At the PBEsol+D3 level, ordered GaTe₀.₅Se₀.₅ (space group R3m) (P = 3 GPa) shows a lowest zone-center optical phonon frequency (negative if imaginary) of 50.82 cm⁻¹. According to PBEsol, a nanosheet of MoSeTe (biaxial in-plane strain ε = +2%) has a lowest zone-center optical phonon frequency (negative if imaginary) of 136.3 cm⁻¹. At the SevenNet-0+D3(BJ) (machine-learned potential) level, Bi₅GaSe₄Te₅ (space group P3m1) shows a lowest zone-center optical phonon frequency (negative if imaginary) of -26.94 cm⁻¹. At the GFN1-xTB (tight binding) level, GeSi₅ (space group I-4m2) (-1% isotropic strain within the (110) plane) shows a lowest zone-center optical phonon frequency (negative if imaginary) of 94.24 cm⁻¹. At the PBEsol level, CuAlTe2 (space group I-42d) (-1.2% uniaxial strain along [110]) shows a lowest zone-center optical phonon frequency (negative if imaginary) of 54.04 cm⁻¹. At the CHGNet 0.3.0+D3(BJ) (machine-learned potential) level, a nanosheet of molybdenum(IV) telluride shows a lowest zone-center optical phonon frequency (negative if imaginary) of 94.38 cm⁻¹. According to MACE-MPA-0 (machine-learned potential), PdPt₅GeSi₅ (space group Pm) has a lowest zone-center optical phonon frequency (negative if imaginary) of 61.61 cm⁻¹. At the PBE level, ordered InAs₀.₅Sb₀.₅ (space group P3m1) shows a lowest zone-center optical phonon frequency (negative if imaginary) of 34.72 cm⁻¹. According to MACE-MPA-0 (machine-learned potential), AgCu₃OS (space group R3m) (remark: doubtful: it relaxed to a cell whose proportions differ from the given one's by over 8%) has a lowest zone-center optical phonon frequency (negative if imaginary) of 31.49 cm⁻¹. At the PBE level, ordered In₀.₅Ga₀.₅P (space group Pmn2₁) (-2.25% isotropic strain within the (001) plane) shows a lowest zone-center optical phonon frequency (negative if imaginary) of 59.35 cm⁻¹. According to SevenNet-0 (machine-learned potential), InLi7O4 (space group C2/m) has a lowest zone-center optical phonon frequency (negative if imaginary) of -155.0 cm⁻¹. At the PET-OMat-S+D3(BJ) (machine-learned potential) level, MgCdSn2As4 (space group I-4) shows a lowest zone-center optical phonon frequency (negative if imaginary) of 39.51 cm⁻¹. According to Stillinger-Weber (force field), Zn4SSe2Te (space group Pm) has a lowest zone-center optical phonon frequency (negative if imaginary) of 81.10 cm⁻¹. At the MACE-MPA-0 (machine-learned potential) level, ordered In₀.₂₅Al₀.₂₅Ga₀.₅Sb (space group Cm) shows a lowest zone-center optical phonon frequency (negative if imaginary) of 41.49 cm⁻¹. According to PBE, ordered Mg₀.₅Zn₀.₅Se (space group P3m1) (biaxially strained by +2.4% in the (0001) plane, cell otherwise fixed) has a lowest zone-center optical phonon frequency (negative if imaginary) of 58.17 cm⁻¹. At the MACE-MPA-0 (machine-learned potential) level, TiCo₂Al₃ (space group P-3m1) shows a lowest zone-center optical phonon frequency (negative if imaginary) of 77.70 cm⁻¹. According to PET-MAD-S 1.6 (machine-learned potential), HgPbSe₂ (space group P4/mmm) (in the unit cell of HgPbS₂) has a lowest zone-center optical phonon frequency (negative if imaginary) of 27.46 cm⁻¹. At the PBEsol level, Ir3Al (space group Pm-3m) shows a lowest zone-center optical phonon frequency (negative if imaginary) of 100.1 cm⁻¹. At the PET-OMat-S (machine-learned potential) level, WSiC₂ (space group P6₃mc) shows a lowest zone-center optical phonon frequency (negative if imaginary) of 57.04 cm⁻¹. According to LDA, a nanosheet of indium(II) selenide has a lowest zone-center optical phonon frequency (negative if imaginary) of 38.14 cm⁻¹. At the MACE-MPA-0 (machine-learned potential) level, ScNb₃Al₁₂ (space group P4mm) shows a lowest zone-center optical phonon frequency (negative if imaginary) of 80.35 cm⁻¹. According to GFN1-xTB (tight binding), WZ gallium monoarsenide has a lowest zone-center optical phonon frequency (negative if imaginary) of 47.00 cm⁻¹. According to GFN1-xTB (tight binding), ordered Si₀.₂₅Ge₀.₇₅ (space group P3m1) has a lowest zone-center optical phonon frequency (negative if imaginary) of 45.24 cm⁻¹. At the r2SCAN level, wurtzite Si₀.₅Ge₀.₅ (space group P6₃mc) ([0001] axis strained by -3.6%, remaining dimensions unchanged) shows a lowest zone-center optical phonon frequency (negative if imaginary) of 65.56 cm⁻¹. At the PBEsol level, GaAlP2 (space group Cm) (-0.8% biaxial strain in the (001) plane) shows a lowest zone-center optical phonon frequency (negative if imaginary) of 80.13 cm⁻¹, a mean electronic dielectric constant ε_∞ of 9.394 and a directionally averaged long-wavelength refractive index of 3.065. According to PET-MAD-S 1.6 (machine-learned potential), ordered Cd₀.₅Zn₀.₅S₀.₂Se₀.₈ (space group Cm) has a lowest zone-center optical phonon frequency (negative if imaginary) of 27.93 cm⁻¹. According to PET-MAD-S 1.6 (machine-learned potential), a nanosheet of lead monoselenide has a lowest zone-center optical phonon frequency (negative if imaginary) of 138.6 cm⁻¹. According to PET-OMat-S (machine-learned potential), LiRh₂As (space group Fm-3m) (P = 3 GPa) has a lowest zone-center optical phonon frequency (negative if imaginary) of 178.8 cm⁻¹. At the PET-OMat-S (machine-learned potential) level, spinel dicobalt titanate (space group Fd-3m) shows a lowest zone-center optical phonon frequency (negative if imaginary) of 135.2 cm⁻¹. According to r2SCAN, hcp cobalt metal (space group P6₃/mmc) (+1.2% isotropic strain within the (0001) plane) (remark: doubtful: the result may have an error that comes from the set-up or the analysis) has a lowest zone-center optical phonon frequency (negative if imaginary) of -245.9 cm⁻¹. At the PET-MAD-S 1.6 (machine-learned potential) level, ordered TiSi₀.₅Ge₀.₅ (space group C2/m) (-1.2% isotropic strain within the (001) plane) shows a lowest zone-center optical phonon frequency (negative if imaginary) of 63.97 cm⁻¹. At the PET-OMAD-S (machine-learned potential) level, ordered Hf₀.₅Ti₀.₅C (space group P4/mmm) shows a lowest zone-center optical phonon frequency (negative if imaginary) of 207.8 cm⁻¹.